Simulation summary

We ran r²SCAN+rVV10 on cubic NaPF6 [Fm-3m] and found that its net spin moment is 0.0 μB per atom.
We ran r²SCAN+rVV10 on Cs2Hg2BiSb [Pmm2] and found that its net spin moment is 0.0 μB per atom.
When rhombohedral MgAuO2 [R-3m] is calculated with DFT (r2SCAN) (remark: the magnetic order is undecided), the net spin moment is 0.1 μB per atom.
When rhombohedral K3AgCl4 [R3m] is calculated with r²SCAN+rVV10, the net spin moment is 0.0 μB per atom.